Simulation summary

clean Al(111) + 3.6 O/nm², recoil ejection of AlO from the surface, kick along the outward normal to the group AlO as a whole with ligands that it shared with its neighbours, which has 6 Al-Al, 1 Al-O and 2 O-Al bonds to the surface and whose Al lies 0.61 Å below the highest atom, 0.83 nm² cell at 0 K, one trajectory after a recoil of 12.33 eV / r²SCAN molecular dynamics / force pulling the AlO back (at 63.91 fs): 1.79 eV/Å / force pulling the AlO back (at 77.68 fs): 1.46 eV/Å / force pulling the AlO back (at 93.59 fs): 1.01 eV/Å / force pulling the AlO back (at 112.84 fs): 0.49 eV/Å / force pulling the AlO back (at 133.06 fs): 0.25 eV/Å / force pulling the AlO back (at 152.97 fs): 0.27 eV/Å